Calculated properties

1. HfTaTi2 (P4/mmm): r²SCAN ε2 at 0.5 eV excluding the intraband (Drude) term 61, ε2 at 0.75 eV excluding the intraband (Drude) term 48, ε2 at 1 eV excluding the intraband (Drude) term 56, ε2 at 1.25 eV excluding the intraband (Drude) term 36, ε2 at 1.5 eV excluding the intraband (Drude) term 24, ε2 at 2 eV excluding the intraband (Drude) term 12
2. FeNp (Fd-3m): r²SCAN ε2 at 3 eV excluding the intraband (Drude) term 20, ε2 at 5 eV excluding the intraband (Drude) term 15
3. Sc4AuSnN2 (P-6m2): r²SCAN ε2 at 0.5 eV excluding the intraband (Drude) term 48, ε2 at 0.75 eV excluding the intraband (Drude) term 60, ε2 at 1 eV excluding the intraband (Drude) term 38, ε2 at 1.25 eV excluding the intraband (Drude) term 16, ε2 at 1.5 eV excluding the intraband (Drude) term 15, ε2 at 2 eV excluding the intraband (Drude) term 11
4. BiCuS4Sn (Imma): r²SCAN ε2 at 3 eV excluding the intraband (Drude) term 9.6, ε2 at 5 eV excluding the intraband (Drude) term 11
5. KZn13 (Fm-3c): r²SCAN ε2 at 0.5 eV excluding the intraband (Drude) term 20, ε2 at 0.75 eV excluding the intraband (Drude) term 68, ε2 at 1 eV excluding the intraband (Drude) term 66, ε2 at 1.25 eV excluding the intraband (Drude) term 81, ε2 at 1.5 eV excluding the intraband (Drude) term 55, ε2 at 2 eV excluding the intraband (Drude) term 34
6. BCa2Rh (R3m): r2SCAN+rVV10 ε2 at 3 eV excluding the intraband (Drude) term 6.5, ε2 at 5 eV excluding the intraband (Drude) term 2.9
7. Zr4Ru3Cu (Pmmm): r²SCAN ε2 at 0.5 eV excluding the intraband (Drude) term 38, ε2 at 0.75 eV excluding the intraband (Drude) term 33, ε2 at 1 eV excluding the intraband (Drude) term 32, ε2 at 1.25 eV excluding the intraband (Drude) term 38, ε2 at 1.5 eV excluding the intraband (Drude) term 32, ε2 at 2 eV excluding the intraband (Drude) term 22
8. Ba4CuO12Sb3 (Im-3m): r²SCAN ε2 at 0.5 eV excluding the intraband (Drude) term 4.6, ε2 at 0.75 eV excluding the intraband (Drude) term 2.4, ε2 at 1 eV excluding the intraband (Drude) term 2.0, ε2 at 1.25 eV excluding the intraband (Drude) term 1.9, ε2 at 1.5 eV excluding the intraband (Drude) term 2.3, ε2 at 2 eV excluding the intraband (Drude) term 1.1